First-principles data

Ti5Si3 in P63/mcm, F trapped at a vacancy of Ti, the lowest of the inequivalent Ti sites, F next to 5 Ti / DFT-r2SCAN / shortest fluorine-titanium distance 2.20 Å / shortest distance from F to the ideal lattice position of a remaining Ti atom 2.15 Å / shortest F–V_Ti distance 2.4 Å
hexagonal Ti₂AlC in P6₃/mmc, no. 194, F at a vacancy trap on the Al sublattice, F adjacent to 3 Ti / DFT-r2SCAN / shortest fluorine-titanium distance 2.10 Å / d(F–V_Al) with the vacancy at the nearest ideal Al site 1.08 Å